{"compound": "Ba2Zn4Ga3Si", "space_group": "P-4m2", "method": "DFT-r2SCAN", "R(450 nm) [%]": 53, "R(550 nm) [%]": 51, "R(633 nm) [%]": 52, "R(650 nm) [%]": 52}
{"compound": "K3PoS2", "space_group": "P-62m", "method": "r2SCAN+rVV10", "PDOS(EF) of polonium 6p orbitals per eV per atom of Po": 1.29, "PDOS(EF) of sulfur 3p orbitals per eV per atom of S": 0.019}
{"compound": "Eu2YbCoC4", "space_group": "C2/m", "method": "DFT-r2SCAN", "Drude plasma energy ħΩ_p [eV]": 1.57, "Fermi velocity vF (rms) [×10⁵ m/s]": 1.70, "figure of merit ρ0λ [×10⁻¹⁶ Ω m²]": 39.4, "minimum plasma frequency [eV]": 1.07, "plasma frequency along the direction where it is highest [eV]": 1.91, "ρ0λ along the best axis [×10⁻¹⁶ Ω m²]": 26.2}
{"compound": "V3Cr3Si2", "space_group": "R32", "method": "DFT-r2SCAN", "elastic constant C11 [GPa]": 437, "elastic constant C12 [GPa]": 137, "elastic constant C13 [GPa]": 145, "elastic constant C33 [GPa]": 426, "elastic constant C44 [GPa]": 159, "elastic constant C14 [GPa]": 14.4}
{"compound": "InAu2Pr", "space_group": "Fm-3m", "method": "DFT-r2SCAN", "DOS at the Fermi level [per eV per atom]": 0.37}
{"compound": "Ga3Ni20B6", "space_group": "Fm-3m", "method": "DFT-r2SCAN", "interband part of Im ε(ω) at a photon energy of 0.5 eV": 85, "interband part of Im ε(ω) at a photon energy of 0.75 eV": 92, "interband part of Im ε(ω) at a photon energy of 1 eV": 55, "interband part of Im ε(ω) at a photon energy of 1.25 eV": 31, "interband part of Im ε(ω) at a photon energy of 1.5 eV": 23, "interband part of Im ε(ω) at a photon energy of 2 eV": 18}
{"compound": "In4Pd2MgBa", "space_group": "Amm2", "method": "DFT-r2SCAN", "average net Bader charge per Ba atom [e]": 1.14, "average net Bader charge per Mg atom [e]": 1.44, "average net Bader charge per Pd atom [e]": -1.16, "average net Bader charge per In atom [e]": -0.07}
{"compound": "LuNaFr2I6", "space_group": "Fm-3m", "method": "r2SCAN+rVV10", "enthalpy of formation [eV atom⁻¹]": -1.64}
{"compound": "TiIn2MgO6", "space_group": "R3", "method": "DFT-r2SCAN", "bulk modulus B0 [GPa]": 164}
{"compound": "AgIrTe2", "space_group": "R-3m", "method": "r2SCAN+rVV10", "DOS effective mass md* of the conduction band [m0]": 0.85, "NC (300 K) [per cm³]": 2e+19, "energy of the next conduction band above the lowest one [eV]": 2.25, "hole mass [m0]": 1.3, "effective hole mass for density of states calculations [m0]": 3.5, "effective valence band density of states (300 K) [per cm³]": 1.6e+20}
{"compound": "Cu2Mn2Ca3P4", "space_group": "P-3m1", "method": "DFT-r2SCAN", "net magnetization [μB/atom]": 0.00}
{"compound": "Rb2CrCl5·H2O", "space_group": "Pnma", "method": "r2SCAN+U", "bulk modulus B0 [GPa]": 14}
{"compound": "chromium nitride", "space_group": "Immm", "method": "DFT-r2SCAN", "3d-projected electron count per Cr site in the occupied bands": 4.4, "normalized first moment of the occupied Cr 3d projected density of states about the VBM [eV]": -2.81, "2p-projected electron count per N site in the occupied bands": 4.3, "normalized first moment of the occupied N 2p projected density of states about the VBM [eV]": -4.52}
{"compound": "CaPtGa2", "space_group": "Cmcm", "method": "DFT-r2SCAN", "Drude plasma energy ħΩ_p [eV]": 5.25, "Fermi velocity vF (rms) [×10⁵ m/s]": 7.09, "figure of merit ρ0λ [×10⁻¹⁶ Ω m²]": 13.3, "minimum plasma frequency [eV]": 4.21, "plasma frequency along the direction where it is highest [eV]": 5.84, "ρ0λ along the best axis [×10⁻¹⁶ Ω m²]": 10.8}
{"compound": "VK2RbO4", "space_group": "I-42m", "method": "r2SCAN shifted to the HSE06 gap", "refractive index at 589 nm (E ⊥ c)": 1.73, "refractive index n in the crystallographic c direction at λ = 589 nm": 1.72}
{"compound": "YZrO3", "space_group": "C2", "method": "DFT-r2SCAN", "enthalpy of formation [eV atom⁻¹]": -3.57}
{"compound": "AgAsSe2", "space_group": "R-3", "method": "r2SCAN+rVV10", "enthalpy of formation [eV atom⁻¹]": -0.14, "experimental value": "AgAsSe2 (phase not stated): formation enthalpy = -54.4 kJ/mol (298 K, EMF)"}
{"compound": "Tl2PdCl6", "space_group": "Fm-3m", "method": "r2SCAN+rVV10 shifted to the HSE06 gap", "long-wavelength refractive index": 2.31, "ion-clamped dielectric constant": 5.36, "refractive index at a wavelength of 589 nm": 2.57, "absorption threshold for vertical transitions at α = 1 μm⁻¹ [eV]": 2.51, "calculated absorption onset relative to the band gap [eV]": 0.80, "absorption threshold for vertical transitions at α = 10 μm⁻¹ [eV]": 2.73}
{"compound": "ordered Hf0.5Ti0.5Pd3", "space_group": "P4/mmm", "method": "DFT-r2SCAN", "magnitude of CQ(Ti) [MHz]": 7.74, "frequency of the uppermost Ti NQR line [MHz]": 1.66}
{"compound": "Ir2RhNi2", "space_group": "C2/m", "method": "DFT-r2SCAN", "average atomic basin volume of nickel from Bader analysis [Å3]": 9.9, "average atomic basin volume of rhodium from Bader analysis [Å3]": 13.4, "average atomic basin volume of iridium from Bader analysis [Å3]": 15.2}
{"compound": "PuNaF4", "space_group": "P4/mmm", "method": "DFT-r2SCAN", "DOS effective mass md* of the conduction band [m0]": 18, "NC (300 K) [per cm³]": 1.9e+21, "energy difference from the first conduction band to the next with the same spin [eV]": 0.50, "effective hole mass for density of states calculations [m0]": 25, "effective valence band density of states (300 K) [per cm³]": 3.2e+21, "separation of the two highest valence bands in the VBM spin channel [eV]": 0.03}
{"compound": "K2NaZn2H5C4O14", "space_group": "P21/c", "method": "r2SCAN+rVV10 shifted to the HSE06 gap", "nb(589 nm)": 1.52, "refractive index along c* at a wavelength of 589 nm": 1.64, "index of refraction along a at a wavelength of 589 nm": 1.65}
{"compound": "PaCaSr2O6", "space_group": "P21/c", "method": "DFT-r2SCAN", "NN Pa–O separation [Å]": 2.14, "NN Ca–O separation [Å]": 2.30, "NN Sr–O separation [Å]": 2.51}
{"compound": "Rh3Pt2Cu", "space_group": "C2/m", "method": "DFT-r2SCAN", "4d-projected electron count per Rh site in the occupied bands": 8.2, "EF-referenced center of mass of the occupied Rh 4d partial DOS [eV]": -2.97, "5d-projected electron count per Pt site in the occupied bands": 9.0, "EF-referenced center of mass of the occupied Pt 5d partial DOS [eV]": -3.49, "3d-projected electron count per Cu site in the occupied bands": 9.7, "EF-referenced center of mass of the occupied Cu 3d partial DOS [eV]": -2.56}